r²SCAN ΔSCF on r²SCAN+rVV10 geometries predicts that an F atom (bonded to Al and Ru of the surface; one of 2 alike) of reacted SF6 (split into F3S (on Ru), 2 × F (on Al and Ru) and F (on Al)) on clean (110) surface of RuAl (surface coverage 1.00 nm⁻²) (remark: its lab check passed, but had no case like this; other products may be lower) has a core-level F 1s binding energy (from the Fermi level, calibrated to one measured line) of 683.95 eV. LAK on r²SCAN geometries gives an O atom (bonded to 1 In and 2 Zn; 3.41 Å from the defect) at an O vacancy holding one H (charge -1; as H on metal; the missing O was bonded to 1 In, 1 Ga and 2 Zn; nearest metals Ga at 1.9 Å, Zn at 2.4 Å, Zn at 2.5 Å, In at 2.9 Å and Ga at 3.4 Å) in amorphous InGaZnO4 (cooled at 270 K/ps) (remark: such values missed their lab check; a learned potential made the glass; it may ionize in a larger cell; metals trap two of the electrons, and in HSE06 such forms are almost never as stable as charge +1) a quadrupole coupling C_Q of ¹⁷O of 4.08 MHz. ωB97M-V//r²SCAN+rVV10 predicts that the etch reaction AlF3(s) + 2 PMe3(g) → AlF3(PMe3)2(g) of bulk AlF3 in R-3c (remark: only r2SCAN+rVV10 has a lab check's verdict) has an overall reaction energy per atom removed of 1.14 eV. B2GP-PLYP-D3(BJ)//ωB97X-D3(BJ) predicts that gaseous Mo(PhEt)2 (name: bis(ethylbenzene)molybdenum) (remark: not checked against measurements) has a vertical ionization energy of 5.31 eV and an adiabatic ionization energy of 5.34 eV. DFT-r2SCAN gives an O atom (bonded to 3 In and 1 Zn; 3.27 Å from the defect) at an O vacancy holding one H (charge -1; as H on metal; the missing O was bonded to 1 In, 1 Ga and 2 Zn; nearest metals In at 1.4 Å, In at 2.1 Å, In at 2.1 Å, Zn at 3.0 Å and Ga at 3.4 Å) in amorphous indium gallium zinc oxide with an atomic ratio of In:Ga:Zn = 4:2:3 (remark: such values missed their lab check; a learned potential made the glass; metals trap two of the electrons, and in HSE06 such forms are almost never as stable as charge +1) a quadrupole coupling C_Q of ¹⁷O of -2.52 MHz and a field-gradient asymmetry η of 0.29. transition-state theory on HSE06-D3(BJ)//r²SCAN+rVV10 with a ωB97M-V cluster correction predicts that the reaction SiH3Cl(g) → SiH3* + Cl* (dissociative adsorption) at the two atoms of the upper terrace's last dimer (bare Si and bare Si) on 2×1-reconstructed Si(001) with rebonded SB steps, otherwise H-terminated (surface supercell of 4.73 nm²) (remark: r2SCAN+rVV10 missed its lab check on barriers) has a log10 of the rate of crossing the barrier in s⁻¹ (from the gas at 1 Torr, per free site, 400 °C) of 2.9, a log10 of the rate of crossing the barrier in s⁻¹ (from the gas at 1 Torr, per free site, 600 °C) of 2.7, a log10 of the rate of crossing the barrier in s⁻¹ (from the gas at 1 Torr, per free site, 800 °C) of 2.6, a log10 of the rate of crossing the barrier in s⁻¹ (from the gas at 1 Torr, per free site, 1000 °C) of 2.6, a log10 of the rate constant of crossing the barrier in s⁻¹ (from the adsorbed state, 400 °C) of 10.2 and a log10 of the rate constant of crossing the barrier in s⁻¹ (from the adsorbed state, 600 °C) of 10.5. r²SCAN ΔSCF on r²SCAN+rVV10 geometries predicts that a surface Si atom (bonded to 5 Ni and Si, and to N of the adsorbate; 1.6 Å below the adsorbate-free surface's top heavy atom) beside reacted NF3 (split into N (on Ni and Si) and 3 × F (on Si)) on bare Pnma-NiSi(010) (shortest cell edge along b) (surface coverage 0.89 nm⁻²) (remark: its lab check passed, but had no case like this; the thin slab distorts; the surface is metastable, as it has a lower form; other products may be lower) has a core-level Si 2p3/2 binding energy (from the Fermi level, calibrated to one measured line) of 99.83 eV, a core-level Si 2p3/2 binding-energy shift (relative to the substrate's own line) of 0.26 eV, an initial-state part of the Si 2p3/2 shift (relative to the substrate's own line) of 0.10 eV and a final-state (screening) part of the Si 2p3/2 shift (relative to the substrate's own line) of 0.16 eV. r²SCAN+rVV10 predicts that a supported Cu_6 cluster on bare MgO(100) (lowest-energy 3D or upright configuration) has a shortest Cu-Cu distance within the cluster of 2.32 Å, a shortest distance to a surface O atom of 2.01 Å, a net Bader charge on the cluster of -0.39 e, a net Hirshfeld spin moment on the cluster of 0.0 μB and an adhesion energy against the free cluster frozen in this shape (positive if bound) of 3.94 eV. transition-state theory on r²SCAN+rVV10 gives the reaction (O)2AlMe* + H2O → (O)2Al(OH)* + CH4 (co-reactant's ligand exchange; following O-H* + AlMe3 → O-AlMe2* + CH4 and then O-H* + O-AlMe2* → (O)2AlMe* + CH4; the grafted Al is bonded to one Al, two O and one OH of the surface) on hydroxylated α-Al2O3(0001) surface (15.3 bridging OH nm⁻²) (surface supercell of 1.37 nm²) (remark: this method missed its lab check on barriers; a higher saddle may lie on the way) a log10 of the rate constant of crossing the barrier in s⁻¹ (from the adsorbed state, 300 °C) of 2.0 and a log10 of the rate constant of crossing the barrier in s⁻¹ (from the adsorbed state, 400 °C) of 3.5. r²SCAN with semicore states predicts that an O atom (bonded to 4 Zn at 1.86 to 2.36 Å) in amorphous indium gallium zinc oxide with an atomic ratio of In:Ga:Zn = 1:1:4 (melt-quench model no. 2, without defects) (remark: such values missed their lab check; a learned potential made the glass) has a quadrupole coupling C_Q of ¹⁷O of -2.35 MHz. PW6B95-D3(BJ)//ωB97X-D3(BJ) predicts that the metathesis reaction GeCl4 + AlI3 → GeCl3I + AlClI2 in the gas phase (remark: not checked against measurements) has an activation enthalpy at 298 K (from separated reactants, singlet path) of 24.3 kJ/mol. DFT-HSE06 predicts that wurtzite Zn0.67Mg0.33O with Ca on 4.17% of the cation sites (stress-free, one quasi-random Zn30Mg16Ca2O48 cell) (remark: not checked against measurements) has a longitudinal sound speed along c at open circuit of 6.74 km/s. PBEsol ΔSCF on r²SCAN geometries predicts that P on Si's site in β-Si3N4 in P63/m (charge -1, atom: N with 2 Si at 1.62 Å, 1.8 Å from the defect) (remark: such values missed their lab check) has a core-level N 1s binding-energy shift (relative to the same site in the perfect crystal) of -2.94 eV and a core-level N 1s binding-energy shift (relative to the mean over N's sites in the perfect crystal) of -3.23 eV. PBEsol ΔSCF on r²SCAN+rVV10 geometries gives a C atom (in C5H7CuO2; bonded to 3 H and C; C-C 1.51 Å) of the adsorbed product of the step Cu(acac)2 → Cu(acac)* + acac* on bare Ru(0001) (coverage 0.99 per nm²) (remark: not checked against measurements; the product may have lower forms) a core-level C 1s binding-energy shift (relative to C bonded to 4 H in gaseous CH4, after adding the adsorbate-free surface's work function) of -0.89 eV. transition-state theory on HSE06-D3(BJ)//r²SCAN+rVV10 gives the reaction O-H* + SiH3(NiPr2) → O-SiH3* + HNiPr2 (SiH3(NiPr2) = (diisopropylamino)silane) on methylated amorphous SiO2 (a model of SiOCH), with 2.8 Si-CH3 and 1.4 OH per nm² (1.45 nm² cell, gas at 10 Pa) (remark: r2SCAN+rVV10 missed its lab check on sticking probabilities; one patch of a glass that a learned potential made; the slab may have a lower form) a Arrhenius activation energy of the reaction from the adsorbed state (250 °C) of 0.36 eV, a log10 of the rate constant of the reaction from the adsorbed state in s⁻¹ (250 °C) of 8.3, a log10 of the reverse rate constant in s⁻¹ (250 °C) of 3.5 and a log10 of the reaction probability per collision (250 °C) of -3.7. r²SCAN on r²SCAN+rVV10 geometries predicts that one H2O molecule in a-Al2SiO5 (lowest-energy solute site in one amorphous cell, centred 2.09 Å from the nearest atom of the solute-free host, minimum solute–host separation r(H–O) = 1.47 Å) (remark: not checked against measurements; a learned potential made the glass; bonds of the glass change; for the intact gas, which may also react with the glass) has a solution energy (from the free gas, negative if bound) of -0.80 eV. PBE0-D3(BJ) gives the gas-phase reaction TiH(OMe)3 → Ti(OMe)2 + MeOH (remark: not checked against measurements) a reaction enthalpy at 298 K of 253.8 kJ/mol and a reaction entropy at 298 K and 1 bar of 164 J/(mol K). scalar-relativistic MP2 gives an isolated neutral Al–Y atom pair (state: lowest found, energy reference: free atoms) (remark: not checked against measurements) an interaction energy (0.6 Å apart) of 584.0 eV, an interaction energy (0.7 Å apart) of 351.0 eV, an interaction energy (0.8 Å apart) of 227.8 eV, an interaction energy (0.9 Å apart) of 155.7 eV, an interaction energy (1 Å apart) of 107.5 eV and an interaction energy (1.1 Å apart) of 74.13 eV. DFT-r2SCAN gives bulk SiGe (F-43m) in which B substitutes for 6.25% of the Ge (N_B = 1.5×10²¹ cm⁻³) (ordered alloy supercell, periodic charge-neutral doping, pristine r2SCAN lattice constants, SOC not included) (remark: not checked against measurements) a Fermi level below the valence band edge of 0.438 eV and a Fermi level below the conduction band edge of 1.179 eV. DD-r²SCAN gives O on C's site next to a vacancy of Si in 4H-SiC in P63mc (on the hexagonal site of C and the quasi-cubic site of Si, net spin 1 μB at charge -1 and 0 μB at charge -2) (remark: such values missed their lab check) a relaxation energy (charge -1, from the geometry of charge -2) of 0.39 eV, a Huang Rhys factor (charge -1, from the geometry of charge -2) of 5.3, an effective phonon energy (charge -1, along the -1/-2 configuration coordinate) of 66 meV, a relaxation energy (charge -2, from the geometry of charge -1) of 0.42 eV, a Huang Rhys factor (charge -2, from the geometry of charge -1) of 5.5 and an effective phonon energy (charge -2, along the -1/-2 configuration coordinate) of 70 meV. optB86b-vdW predicts that monolayer PtSe2 on monolayer SnS2 in antiparallel AbC AcB stacking (site order bottom to top, uppercase = anion, coherently strained layers) (remark: not checked against measurements) has an electrostatic potential step (vacuum above minus below) of 121.2 mV, an interlayer shear mode of rigid layers of 17.8 cm-1 and an interlayer breathing mode of rigid layers of 29.7 cm-1. r²SCAN+rVV10 gives the band of the bend of NH bonded to Al and Hf (mixed with the rock of NH2 bonded to Al; the lower in wavenumber of 2 such; one mode per cell) at the reacting site after the step N-H* + Hf(NEtMe)4 → N-Hf(NEtMe)3* + HNEtMe on (10-10) surface of AlN with one NH2 group bonded to each outermost aluminum and one hydrogen atom to each outermost nitrogen (simulation cell of 0.9 nm²) (remark: noisy force constants; the product may have lower forms) a harmonic wavenumber of 684 cm-1. rev-vdW-DF2 gives an adlayer of SiF on the Si termination of TaSi2(10-12) (A = 1.53 nm²) (remark: the surface itself rearranges; lies above a mixture of thinner and denser layers in rev-vdW-DF2) a work function (5.9 per nm²) of 5.85 eV and a mean Bader charge per adsorbate (5.9 per nm²) of -0.16 e. CCSD(T)//ωB97X-D3(BJ) gives the gas-phase dissociation ZrMeF3 → ZrMeF2 + F (remark: not checked against measurements) a bond dissociation energy at 0 K of 6.90 eV. r²SCAN+rVV10//rev-vdW-DF2 predicts that scission of surface-bound CCC into surface-bound C2 and a carbon adatom on Rh(211) (remark: the same calculation in rev-vdW-DF2 missed its lab check; the slab's lower magnetic state isn't used) has an activation barrier from the adsorbed reactant of 1.04 eV. one-shot HSE06 on r²SCAN+rVV10 orbitals and geometries gives a freestanding (111)-oriented HfO2 thin film 5 cation layers thick, cut from the ferroelectric orthorhombic Pca2_1 phase (polar c axis, coverage of 5 H2O per 45 Å² on each face) (remark: this method missed its lab check; some molecules are loosely bound and turn easily; sensitive to the arrangement of H; the k-mesh can miss a band edge) an ionisation energy (from the bulk band edge, polarization's positive face) of 5.88 eV and an ionisation energy (from the bulk band edge, polarization's negative face) of 9.09 eV. ωB97X-D3(BJ) gives gaseous (SiMeCl2)2 (name: 1,1,2,2-tetrachloro-1,2-dimethyldisilane) a Hirshfeld charge on each CH3 group of -0.03 e, a Hirshfeld charge on each Si atom of 0.27 e and a Hirshfeld charge on each Cl atom of -0.12 e. r²SCAN molecular dynamics gives the recoil ejection of SiF from the surface of Si0.5Ge0.5(100)-(2×1), with one H on each dimer atom, then modified (H replaced by F: 3.3 per nm²) (SiF launched as a whole with 7.502 eV along the outward normal, its Si having 3 bonds to surface Ge and lying 1.52 Å below the outermost atom, 1.22 nm² surface cell, T = 0 K, single trajectory) a kinetic energy of the SiF along the normal (at 107.8 fs) of 0.98 eV, a kinetic energy of the SiF along the normal (at 134.8 fs) of 0.72 eV and a kinetic energy of the SiF along the normal (at 166.3 fs) of 0.54 eV. ωB97M-V//ωB97X-D3(BJ) predicts that the gas-phase dissociation Ti(MeCp)Cl3 → TiCl3 + MeCp (remark: not checked against measurements) has a bond dissociation energy at 0 K of 2.98 eV. harmonic transition-state theory on r²SCAN+rVV10//rev-vdW-DF2 gives the reaction SiCl* → Cl* + Si* on Si-terminated HfSi(210) (axes b < c < a) (remark: the same calculation in rev-vdW-DF2 missed its lab check on barriers) a log10 of the forward rate constant in s⁻¹ (200 °C) of 11.1, a log10 of the forward rate constant in s⁻¹ (300 °C) of 11.4, a log10 of the forward rate constant in s⁻¹ (400 °C) of 11.6 and a log10 of the backward rate constant in s⁻¹ (300 °C, per site at unit coverages) of 5.8. rev-vdW-DF2 predicts that Ru(CO)4 adsorbed on Ru/Si-terminated CsCl-type RuSi(110) has a shortest bond from adsorbate Ru to surface Si of 2.52 Å, a shortest bond from adsorbate Ru to surface Ru of 2.86 Å, a shortest bond from adsorbate C to surface Ru of 2.06 Å, a longest Ru-C bond length within the adsorbate of 2.14 Å and a longest C-O bond length within the adsorbate of 1.17 Å. ωB97X-D3(BJ) predicts that the transition state of the gas-phase protolysis Mo(CH2CHCH2)Cp(CO)2 + HCOOH → Mo(CH2CHCH2)(HCOO)(CO)2 + CpH (singlet path) has a Mo-C distance (breaking bond) of 2.50 Å, a Mo-C Mayer bond order (breaking bond) of 0.65, a H-O distance (breaking bond) of 1.19 Å, a H-O Mayer bond order (breaking bond) of 0.46, a Mo-O distance (forming bond) of 2.30 Å and a Mo-O Mayer bond order (forming bond) of 0.62.